Computed values

## Y$_{4}$Rh$_{3}$Cu in P4/mmm
r²SCAN results
unscreened plasma energy of free electrons: 4.75 eV
lowest plasmon: 10.35 eV
plasmonic quality −ε1/ε2 at 633 nm: 0.43
sunlight absorbed by an opaque piece: 40 %
daylight through a 10 nm film: 43 %
width of hyperbolic range: 0.00 eV